PBE predicts that Ir2ZnSi2 (P-3m1, #164) (+1.5% biaxial strain in the (0001) plane, other dimensions held) has an average nearest-neighbor distance ⟨dNN⟩ of 2.437 Å, a minimum first-shell distance around Ir of 2.394 Å and a d_max from Ir to its first coordination shell of 2.609 Å.
GLLB-SC predicts that rutile TiO2 (P42/mnm) has a calculated bandgap of 3.82 eV. As measured, it has a band gap of 3.05 eV (rutile, approximate).